DFT results

| formula | symmetry | functional | result |
|---|---|---|---|
| Nb2HfB4 | Immm, orthorhombic | r²SCAN | dNN(B–B) 1.84 Å; NN Nb–B separation 2.40 Å; NN Hf–B separation 2.48 Å |
| SrEuBr2F2 | P4mm | HSE | theoretical Eg^dir 3.44 eV |
| AmGe2VO7 | C2, monoclinic | HSE | largest absolute integrated magnetization in any Am atomic sphere 5.40 Bohr magnetons; largest absolute integrated magnetization in any V atomic sphere 1.54 Bohr magnetons |
| VMgAgO4 | I-4, tetragonal | r²SCAN | elastic stiffness constant C11 78.0 GPa; elastic stiffness constant C12 45.2 GPa; elastic stiffness constant C13 55.6 GPa; elastic stiffness constant C33 79.9 GPa; elastic stiffness constant C44 17.5 GPa; elastic stiffness constant C66 17.8 GPa |
| Ca2Au5Zn12 | R-3m | r²SCAN | width of the hyperbolic region 0.00 eV; average interband ε₂ between 800 and 2500 nm 68 |
| NbLi5O5 | C2/c, monoclinic | r²SCAN | elastic stiffness constant C44 62.4 GPa; elastic stiffness constant C55 41.5 GPa; elastic stiffness constant C66 52.5 GPa; elastic stiffness constant C15 7.1 GPa; elastic stiffness constant C25 1.2 GPa; elastic stiffness constant C35 -2.3 GPa |
| KIrHF6 | P1, triclinic | r²SCAN | VBM offset between the two spin channels 0.23 eV; opposite-spin conduction band edge above the CBM 1.72 eV |
| Ag2AcPbF8 | P-1, triclinic | r²SCAN | Ac 6d electron count per atom (filled states) 0.8; barycentre of the filled part of the Ac 6d band referenced to the Fermi energy -4.49 eV; Ac 5f electron count per atom (filled states) 0.4; barycentre of the filled part of the Ac 5f band referenced to the Fermi energy -3.97 eV; F 2p electron count per atom (filled states) 5.6; barycentre of the filled part of the F 2p band referenced to the Fermi energy -3.72 eV |
| CoMn3Nb2 | R-3m, rhombohedral | r²SCAN | maximum spin moment within an atomic sphere 2.75 Bohr magnetons |
| Zn2Pd9Mg | P4/mmm, tetragonal | r²SCAN | Pd 4d electron count per atom (filled states) 9.4; barycentre of the filled part of the Pd 4d band referenced to the Fermi energy -2.61 eV; Zn 3d electron count per atom (filled states) 10; barycentre of the filled part of the Zn 3d band referenced to the Fermi energy -7.01 eV |
| CdAg2GeTe2Se2 | Fmm2, orthorhombic | r2SCAN+rVV10 | EFG Vzz (Ag) 2.96 ×10²¹ V/m²; (Vxx − Vyy)/Vzz at the Ag site 0.66; EFG Vzz (Cd) 5.73 ×10²¹ V/m²; (Vxx − Vyy)/Vzz at the Cd site 0.19; EFG Vzz (Ge) -1.17 ×10²¹ V/m²; (Vxx − Vyy)/Vzz at the Ge site 0.28 |
| NiCuCs2Cl6 | I4/mmm, tetragonal | r2SCAN+U+rVV10 | Cs 5p electron count per atom (filled states) 6.0; occupied Cs 5p band centre relative to the VBM -5.71 eV; Cu 3d electron count per atom (filled states) 9.4; occupied Cu 3d band centre relative to the VBM -3.16 eV; Ni 3d electron count per atom (filled states) 8.2; occupied Ni 3d band centre relative to the VBM -3.34 eV |